First-principles data

## tetragonal Pt2YGe2 (P4/nmm)
r2SCAN+SOC results
DOS within ~0.2 eV of EF: 0.490 states/eV per atom

## ZnCd2Hg4STe6 (Cm)
DFT (PBEsol) results
average volume per atom: 31.9 Å^3/atom

## tetragonal Al4NiPt3 (P4/mmm)
DFT (r2SCAN) results
bulk modulus K: 196 GPa

## tetragonal FeLaCN (P4/nmm)
DFT (r2SCAN) results
unit-cell parameter a: 3.616 angstrom
unit-cell edge length c: 7.458 angstrom

## cubic AlGdF6 (Fm-3m)
DFT (PBEsol) results
average volume per atom: 16.2 Å^3/atom

## tetragonal Ni2HfB2 (I4/mmm), neutral V_Ni, 25 atoms per supercell, pure elements as reference
PET-OMat-S (machine-learned potential) results
energy of formation: 2.28 eV

## orthorhombic Sn2PdLa (Cmcm), (001) surface, 6.9-Å-thick slab
hybrid DFT (HSE06) results
work function: 4.01 eV

## tetragonal Al5Pd4Mn (P4/mmm)
SevenNet-0 (machine-learned potential) results
bulk modulus K: 135 GPa

## trigonal ZnCd2Mg3S6 (P3m1), neutral V_Zn, 48 atoms per supercell, pure elements as reference
DFT (r2SCAN) results
energy of formation: 4.71 eV

## tetragonal WTa5 (P4/mmm), (110) surface, 9.2-Å-thick slab
vdW-DF3-opt1 results
work function: 4.90 eV

## tetragonal Au4Nb (I4/m), (110) surface, 9.0-Å-thick slab
DFT (r2SCAN) results
DOS within ~0.2 eV of EF: 0.586 states/eV per atom

## hexagonal AlGaBa (P-6m2)
DFT (PBEsol) results
softest optical mode frequency at q = 0 (negative if unstable): 85.59 cm⁻¹